Formula, Case, Theory, Remark, Shortest bond length Si-Ni [Å], Longest bond length Si-Ni [Å], Bond length Si-Si [Å], Bond length Si-S (to the adsorbate) [Å]
"bare NiSi(010), in the setting Pnma, whose b is the shortest axis", "surface Si atom (bonded to 4 Ni and Si, and to S of the adsorbate; level with the adsorbate-free surface's top heavy atom) beside reacted MeSH (split into CH3S (on Si) and H (on Si)), coverage 0.89 per nm²", r²SCAN+rVV10, "the thin slab distorts; the surface is metastable, as it has a lower form; other products may be lower", 2.25, 2.38, 2.48, 2.29